Calculated properties

Compound & Space group & Theory & Result \\
\hline
Cu$_3$In$_2$Sn & Amm2 & PET-OMAD-S (machine-learned potential) & volume per atom 17.8 Å3/atom \\
La$_2$Pt$_3$Cd$_3$ & Amm2 & DFT-PBEsol & enthalpy of formation -0.60 eV/atom \\